## Si2N2O, N primary knock-on atom (PKA), sinoite lattice with c < b < a, 3-fold Si-coordinated site, cell size 200 atoms, temperature 0 K, [-0.82 0.89 1] knock-on, 38° off the vector to a bonded neighbour, O atom 2.5 Å ahead with a lateral offset of 1.0 Å, one simulation with 20.6 eV transferred to the struck atom
RPBE on r²SCAN geometries results
remark: not checked against measurements
total formation energy of the relaxed residual defects: 9.63 eV

## the aqueous cleavage of the Si-N bond of Si(NHSiH3)2(NH2)-NH2 (a cluster model of silicon nitride) by HF2⁻ with NH4⁺, 3 further explicit waters, etchant at 1 mol/L, its parts already together, associative path
LC-ωPBE-D3(BJ)/SMD//B3LYP-D4 results
remark: this method missed its lab check
free energy of the pre-reaction complex with respect to the isolated reactants at 25 °C: 9.7 kJ/mol
ΔG of TS1 for Si-F bond formation at 25 °C with respect to the separate reactants: 22.1 kJ/mol
free energy ΔG of the reaction intermediate referenced to infinitely separated reactants (adduct, 25 °C): -35.8 kJ/mol
Gibbs energy at 25 °C of the second transition state, where the silicon–nitrogen bond breaks, referenced to infinitely separated reactants: -8.0 kJ/mol
relative Gibbs energy of the post-reaction complex (25 °C, separated reactants as zero): -67.0 kJ/mol

## the reaction Pt(CH2CHCH2)2(g) + O3(g) → Pt(s) + 2 CH2CCH2(g) + O2(g) + H2O(g)
rev-vdW-DF2 results
remark: this method missed its lab check, putting depositions too far uphill
ΔE_rxn (electronic): -1.92 eV
thermodynamic driving force as ΔG of reaction at 200 °C, each gas at 1 bar: -3.65 eV
thermodynamic driving force as ΔG of reaction at 300 °C, each gas at 1 bar: -3.98 eV
thermodynamic driving force as ΔG of reaction at 400 °C, each gas at 1 bar: -4.31 eV

## As_W defect in a free-standing 2H-WS2 monolayer
rev-vdW-DF2 results
remark: a lower bound, as the guest's own compounds aren't counted; not checked against measurements
defect formation energy in the neutral charge state, W-rich limit, elemental solid As reference: 5.38 eV
defect formation energy in the neutral charge state, S-rich limit, elemental solid As reference: 2.89 eV

## transition state of the gas-phase silylation MgCp2 + SiH4 → Mg(SiH3)Cp + CpH, on the singlet potential energy surface
ωB97X-D3(BJ) results
forming H–C bond length: 1.39 Å
Mayer bond order of the forming H-C bond: 0.41

## inward diffusion of O at the Mo/Si-terminated tetragonal MoSi2(110) surface, the most weakly bound atom of an adsorbed layer of 9.3 O atoms/nm² (5 per cell), with the others left on the surface, from its most stable site on the surface to that up to 2.15 Å deep
RPBE + harmonic transition-state theory on rescaled rev-vdW-DF2 geometries and vibrations results
remark: not checked against measurements; a whole plane shifted sideways, so it may depend on the slab's size; the highest saddle may be that of a move along the surface; the saddle leads to a state with a displaced host atom; the saddle leads to a state with another adatom moved
log10 of the rate coefficient in 1/s at 200 °C: 2.8
log10 of the rate coefficient in 1/s at 300 °C: 4.7
log10 of the rate coefficient in 1/s at 400 °C: 6.0

## amorphous Ga-Zn oxide (Ga:Zn = 5:1), Ga atom (bonded to 4 O at 1.79 to 1.89 Å) (the higher in coupling of 2 such), defect-free, quenched sample 6
HSE06 on r²SCAN geometries results
remark: such values missed their lab check; a learned potential made the glass
⁷¹Ga NMR quadrupolar coupling parameter C_Q: -10.5 MHz

## Pca2_1 HfO2 (010) slab in vacuum (2 cation layers), c-axis polarization, substitution of 2 F for one O on both sides of the slab (2 per side, cell area 26 Å²)
one-shot HSE06 on r²SCAN+rVV10 orbitals and geometries results
remark: not checked against measurements; it may have no barrier to the lower form; only metastable
surface energy γ (mean of both faces, relative to the crystal and free HF and H2O at 0 K): -0.9 J/m²
E_form referenced to monoclinic P21/c bulk and free molecular HF and H2O at 0 K: -627.5 meV per cation

## HfO2 (polar orthorhombic Pca2₁) doped with Y on 12.5% of the cation sublattice and charge-balanced by vacancies on 3.12% of O sites, ε = 0% (biaxial), (001) film, Hf28Y4O62 SQS supercell, uniform P reversal, oxygen moving across the cation planes via a Pbcm structure
DFT (r2SCAN) results
remark: the same calculation in r2SCAN+rVV10 missed its lab check; real films switch at far lower fields
homogeneous-switching coercive field from the path's steepest slope, forward: 22.0 MV/cm
intrinsic switching field from the maximum slope of the energy path, backward: 31.1 MV/cm

## layered hexagonal (held flat) AlN with Mg on 8.33% of the cation sites and Hf on 8.33% of the cation sites, clamped to the wurtzite phase's (0001) plane at +3% biaxial strain, one quasi-random Al40Mg4Hf4N48 cell
r²SCAN+rVV10 results
mean atomic charge of Al from Bader analysis: 2.52 e
mean atomic charge of Mg from Bader analysis: 1.70 e
mean atomic charge of Hf from Bader analysis: 2.34 e
mean atomic charge of N from Bader analysis: -2.44 e

## reaction Pt(MeCp)(CH3)2* → Pt(MeCp)(CH3)* + CH3* on Si-terminated PtSi(011) (axes b < a < c)
harmonic transition-state theory on rev-vdW-DF2 results
remark: this method missed its lab check on barriers
log10 of the rate constant of the forward reaction in s⁻¹ at 200 °C: 6.9
log10 of the rate constant of the forward reaction in s⁻¹ at 300 °C: 7.8
log10 of the rate constant of the forward reaction in s⁻¹ at 400 °C: 8.5
log10 of the site-normalized backward rate constant in s⁻¹ at unit coverages, 300 °C: -3.0

## ordered Hf0.5Zr0.5O2 (Pc), F_O-Si_Hf pair, polar orthorhombic phase, Hf and Zr in alternate (001) planes, charge +1, at a 3-fold site of O, C1 symmetry, local vibrational mode: the highest of 3
RPBE at r²SCAN's lattice results
remark: its lab check passed, but had no case like this
vibrational frequency in the harmonic approximation: 968 cm⁻¹

## 0.5 ML O(3-fold hollow)/Mo(110)-(2×1), N atom (in C8H24N4Ta; bonded to 2 C and Ta, and to Mo of the surface) of reacted Ta(NMe2)5 (split into C8H24N4Ta (on Mo and O) and C2H6N (on Mo)), 0.89 nm⁻² coverage
RPBE ΔSCF on r²SCAN+rVV10 geometries results
remark: not checked against measurements; other products may be lower
core-level N 1s binding-energy shift (relative to N bonded to 2 C and Ta in gaseous Ta(NMe2)5, a mean over 5 such atoms, after adding the adsorbate-free surface's work function): 0.76 eV

## gaseous IrCp(C2H4)2, name: (cyclopentadienyl)bis(ethylene)iridium
binary-encounter-Bethe (BEB) theory on G0W0 levels//ωB97X-D3(BJ) results
remark: not checked against measurements
kiz (Maxwellian, Te = 2 eV): 1.9e-15 m³/s
kiz (Maxwellian, Te = 3 eV): 1.1e-14 m³/s
kiz (Maxwellian, Te = 5 eV): 5.8e-14 m³/s
kiz (Maxwellian, Te = 10 eV): 2.6e-13 m³/s

## C2H4 adsorbed on the clean p(2×2) Si0.5Ge0.5(100) surface with buckled dimers, molecularly adsorbed at 0.82 per nm²
HSE06-D3//r²SCAN+rVV10 results
remark: the same calculation in r2SCAN+rVV10 missed its lab check; one random arrangement of the alloy
E_slab+ads − E_slab − E_ads,free: -1.83 eV

## aqueous cleavage of the Si-O bond of Si(C(CH3)3)(CH3)2-OSiH3 (a cluster model of a silylated oxide or low-k film) by HF, adduct-free direct pathway, 1 M etchant, 3 added explicit waters
r²SCAN-D4/SMD//B3LYP-D4 results
remark: this method missed its lab check
free energy of the pre-reaction complex with respect to the isolated reactants at 25 °C: 22.7 kJ/mol
G(TS) − G(separated reactants) for Si–F bond making, Si–O bond breaking and 4 H transfers at 25 °C: 112.4 kJ/mol
relative Gibbs energy of the post-reaction complex (25 °C, separated reactants as zero): 11.0 kJ/mol

## α-cristobalite SiO2(101) surface with 4.9 single silanol groups per nm², band of the bend of CH bonded to two C and Hf (mixed with the C-C stretch of CH bonded to two C and Hf; the 2nd highest in wavenumber of 5 such; 4 modes per cell) at the reacting site after the step O-H* + Hf(MeCp)2Me(OMe) → O-Hf(MeCp)2(OMe)* + CH4, cell covering 1.6 square nanometres
DFT (PBEsol) results
remark: such values missed their lab check in r2SCAN+rVV10; another conformer than in r2SCAN+rVV10; the product may have lower forms
intensity-weighted mean harmonic frequency: 1035 cm⁻¹

## clean monoclinic ZrO2(-111) slab, surface O atom (bonded to 3 Zr, and to S of the adsorbate; 0.2 Å below the adsorbate-free surface's top heavy atom) beside reacted SF4 (split into F3S (on O and Zr) and F (on Zr)), 0.75 nm⁻² coverage
r²SCAN ΔSCF on r²SCAN+rVV10 geometries results
remark: its lab check passed, but had no case like this; other products may be lower
O 1s core ionization energy (relative to the vacuum level of the surface with no adsorbate, calibrated using one experimental peak): 538.47 eV
O 1s BE shift from the substrate signal: 3.33 eV
initial-state component of the O 1s binding energy shift with respect to the substrate line: 2.27 eV
relaxation contribution to the O 1s chemical shift with respect to the substrate peak: 1.06 eV

## a bilayer of GaSe-type Ga2SeTe (Se-Ga-Ga-Te from the bottom) on GaSe-type Ga2SeTe (Te-Ga-Ga-Se from the bottom) in AbbA AbbA stacking, sites lettered from the bottom, anions in capitals
DFT (LDA) results
remark: not checked against measurements
E − E(AbbA BccB): 73.95 meV per unit cell
interlayer distance between facing atomic planes: 3.849 Å

## ZrSiO4 (I41/amd), Al_i defect, in the lowest-energy configuration along its migration path
DFT (r2SCAN) results
remark: not checked against measurements
relaxation volume (charge state +3, electron reservoir at the VBM): 9.0 Å³
V_rel (q = +3, EF = CBM): 22.2 Å³

## InGaZnO4 (R3m) with Ce on 11.1% of the Zn sites (1.4×10²¹ cm⁻³), crystal with Ga and Zn in separate layers, periodic array of neutral dopants, at the undoped r2SCAN lattice, no spin-orbit coupling
HSE06 on r²SCAN geometries results
remark: not checked against measurements
change in energy with doping of the lowest level split from the top of the valence band, for majority spin: -0.621 eV
spectral weight of the lowest majority-spin VBM-derived level: 9 %
ΔE_VBM (doped − undoped, 2nd-lowest sublevel, maj. spin): -0.174 eV
2nd-lowest Ev sublevel spectral weight (majority spin): 72 %

## S substituting for Cu at the Σ5 (310)[001] symmetric tilt grain boundary in θ-CuAl2, areal solute density 2.2 atoms/nm²
r²SCAN + Landauer transport results
remark: this method missed its lab check on pure metals' clean boundaries; may include another fault beside the boundary; the solute changed the boundary's structure; may not be converged
increase in resistance-area product over the clean boundary: 0.322 fΩ m²
specific resistance: 0.824 fΩ m²
average electron reflection coefficient: 43.2 %
G/A (Landauer): 0.5243 ×10¹⁵ S/m²

## bond scission in TaI5* yielding TaI4* + I* on Si-terminated TaSi2(10-12) after adsorption of an additional 11.8 Si atoms nm⁻², 1.53 nm² of surface per periodic cell
r²SCAN+rVV10//rev-vdW-DF2 results
remark: the same calculation in rev-vdW-DF2 missed its lab check on clean surfaces' barriers; an adsorbed state may be short-lived; the saddle has no imaginary mode on a rigid slab
reaction barrier measured from the adsorbed reactant: 0.34 eV

## decomposition of surface-bound cyclopentadienyl into an adsorbed CCHCHCHCH ring and one hydrogen adatom on the aluminum-terminated (10-11) face of Ni2Al3
r²SCAN+rVV10//rev-vdW-DF2 results
remark: not checked against measurements
energy of reaction with all species adsorbed separately: 0.00 eV

## the gas-phase dissociative ionization e⁻ + CrO2(OH)(OtBu) → CrO2(OH) + OtBu⁺ (rearranged) + 2 e⁻
PBE0-D3(BJ)//ωB97X-D3(BJ) results
remark: not checked against measurements; the double hybrid and the other functionals disagree
thermochemical threshold at 0 K: 8.91 eV

## rutile TiO2 with 1 Ti replaced by W and 2 O by N in a supercell of 16 formula units, lowest-energy configuration found, zero stress, Fmm2, ideal rutile axes a ≤ b, single domain at 0 K, clamped strain
DFT (PBEsol) results
remark: the same calculation in r2SCAN+rVV10 missed its lab check; a very soft mode makes the permittivity uncertain along one axis; functionals disagree over twofold along one direction; the cell is polar, so this may be a frozen ferroelectric's response; undoped rutile TiO2 comes out much too soft
smallest principal component of the static permittivity tensor: 168
intermediate principal component of the diagonalized static dielectric tensor: 200
largest principal static dielectric constant: 510

## Ge-I, H_i defect, at the measured lattice, charge 0, spin 1/2, about D3d symmetry, nucleus: Ge with 4 Ge at 2.43 to 2.45 Å, 3.71 Å from the atom with the most spin, mean of 6 alike
PBEsol on HSE06 geometries results
remark: this charge is never the stable one; probably depends on the cell's size
integrated spin magnetization in the atom's Voronoi volume: 0.008 electrons

## solid Re(C6H5O)(CO)3 (C6H5O has SMILES [O-]C=C1C=CC=C1), P21/c phase, molecular solid, 4 formula units in each primitive cell
r²SCAN+rVV10//rev-vdW-DF2 results
remark: the same calculation in rev-vdW-DF2 missed its lab check on differences between like compounds; melting and decomposition are ignored
log₁₀(P_sat/Pa) at 25 °C: -3.1
log₁₀(P_sat/Pa) at 50 °C: -1.6
log₁₀(P_sat/Pa) at 100 °C: 0.8
log₁₀(P_sat/Pa) at 150 °C: 2.6
temperature at which the vapour pressure of the solid reaches 1 Torr: 408 K

## a-InGaZnO (In:Ga:Zn = 3:2:1), In atom (bonded to 7 O; to 6 O without the defect; 1.92 Å from the defect) at an O vacancy with one H 6.8 Å away (charge +1; as H on metal; the missing O was bonded to 2 In, 1 Ga and 1 Zn; the metals nearest to the vacant site are Zn at 1.9 Å, In at 1.9 Å, Ga at 2.3 Å, In at 2.5 Å and In at 3.4 Å)
HSE06 on r²SCAN geometries results
remark: such values missed their lab check, which had only other elements; a learned potential made the glass; includes a lasting rearrangement of the glass
¹¹⁵In NMR quadrupolar coupling parameter C_Q: 108 MHz

## PbF2 (bulk) (Fm-3m), etch reaction PbF2(s) + 2 H2(g) → PbH2(g) + 2 HF(g)
ωB97M-V//r²SCAN+rVV10 results
remark: only r2SCAN+rVV10 has a lab check's verdict
energy of the overall reaction per atom removed: 4.43 eV

## rhombohedral LaAlO3 (R-3c), Ca_Al defect
hybrid DFT (HSE06) results
remark: a charge may not be stable; not checked against measurements
zero-phonon transition energy for electron capture by the q = 0 defect: 4.90 eV
lattice relaxation energy for electron capture by the 0 charge state: 1.46 eV
mean phonon energy ħω for electron capture at q = 0: 64 meV
lower limit on the Huang–Rhys factor for electron capture by a center of charge 0: 22.8
classical barrier for nonradiative electron capture in the 0 charge state: 2.04 eV
Eem (radiative e⁻ capture, initial charge 0): 3.45 eV

## hydroxyl-terminated hexagonal La2O3(0001) with a surface OH density of 10.0 nm⁻², surface O atom (bonded to 2 H and 2 La; donating an H bond to O; 0.2 Å below the adsorbate-free surface's top heavy atom) beside reacted Cl2 (split into 2 × Cl (on La)), 0.83 nm⁻² coverage
PBEsol ΔSCF on r²SCAN+rVV10 geometries results
remark: its lab check passed, but had no case like this; one of several forms of this termination; the surface is metastable, as it has a lower form; the substrate's O line converged slowly; other products may be lower; a little less sure, as it converged slowly
O 1s BE shift from the substrate signal: 4.48 eV